Computed values

formula  space group  system  method  remark  result
thulium oxyselenide  P3̄m1  -  r2SCAN  doubtful: it includes the strain energy of another functional's geometry  formation energy -3.25 eV/atom
ZnGeSb2  R3m  -  PBEsol+D3(BJ)  -  mean density of states in a window of roughly ±0.2 eV centred on E_F 0.203 states/eV per atom; average electron speed at the Fermi level 5.418 10⁵ m/s
ordered Sc₂Te₀.₅Se₂.₅  C2  -  PBEsol  -  a-axis length 11.70 Å; b-axis lattice constant 6.753 Å; lattice parameter c 7.410 Å; ρ 4.760 g/cm^3; average distance from each atom to its closest neighbor 2.665 Å; angle β between the conventional lattice vectors a and c 123.2 deg
CoMoWTi  Imm2  same cell size and shape as TiNbMoCo  HSE06  -  mean density of states in a window of roughly ±0.2 eV centred on E_F 0.559 states/eV per atom; spin polarization P close to the Fermi level 24.02 %; largest on-site spin moment 1.959 μB
CsInVCl6  P312  spins up-up-down-down  r2SCANh  -  largest on-site spin moment 2.604 μB; ΔE vs. the state converged from a ferromagnetic initial guess -0.020 meV per V atom
AlSiO₃  P3̄1m  -  SCAN  doubtful  effective mass of electrons 2.43 m0
chromium hexafluoride  R3̄  -  HSE06  -  theoretical lowest direct bandgap 3.288 eV
Ru₂LaLiO₆  P4/mmm  -  r2SCAN  -  formation energy -1.85 eV/atom
Pb₃Ni₂IrLa₃  P6̄2m  under biaxial strain of -2.25% in the (0001) plane, other dimensions fixed  LAK  -  mean density of states in a window of roughly ±0.2 eV centred on E_F 0.419 states/eV per atom
AlIn₅P₆  Pm  ε_biax = +2.25% in the (010) plane  r2SCAN  -  effective mass of electrons 0.09 m0
SnS2  -  sheet  rev-vdW-DF2  -  m_h* (harmonic average over directions) 0.466 m0
Mg₂CdTi  P4/mmm  -  r2SCAN  -  V/N 19.6 Å^3/atom
Co5CuAl4  P4/mmm  at 5 GPa  rVV10  -  net magnetic moment μ 0.06 Bohr magnetons per atom
ordered In₀.₇₅Ga₀.₂₅Te  Pmmm  -  r2SCAN  -  mean density of states in a window of roughly ±0.2 eV centred on E_F 0.423 states/eV per atom
NbTaSi₂P₂  Pm  -  PBEsol  -  wavenumber of the lowest-lying optical phonon at the Brillouin zone centre (negative if imaginary) 65.12 cm^-1
Cs4CdIn2Cl12  R-3m  -  PET-OMAD-S (machine-learned potential)  -  Voigt–Reuss–Hill shear modulus 9.34 GPa; Hill-averaged Young's modulus 23.75 GPa; C11 35.26 GPa; C12 11.67 GPa; C13 9.53 GPa; C33 25.92 GPa
ordered HgTe₀.₅S₀.₅  P1  +3.6% uniaxial deformation along [100], cell otherwise fixed  HSE06  -  theoretical lowest direct bandgap 1.511 eV
CO2  P42/mnm  at 0.5 GPa  r2SCAN+D3(BJ)  -  effective mass of electrons 0.71 m0
ordered AlTe₀.₅Se₀.₅  P6₃mc  -  rev-vdW-DF2  -  wavenumber of the lowest-lying optical phonon at the Brillouin zone centre (negative if imaginary) 17.86 cm^-1
Hf2Cu2GeSiSb2  P-4m2  -  HSE06  -  theoretical band gap 0.00 eV
Ag₂SrS₂  P3̄m1  -  PBEsol  -  m_h* (harmonic average over directions) 0.312 m0; Voigt–Reuss–Hill shear modulus 26.54 GPa; Hill-averaged Young's modulus 70.21 GPa; C11 108.5 GPa; C12 47.57 GPa
C₅H₆IN₃O₂  P2₁2₁2₁  pressure: 1 GPa  LDA  doubtful  m_h* (harmonic average over directions) 6.872 m0
lanthanum oxyorthosilicate  C2/c  ε_biax = -1.5% in the (001) plane  r2SCAN+SOC  -  V/N 15.9 Å^3/atom
SrAuBi  P63/mmc  -  HSE06  -  theoretical band gap 0.00 eV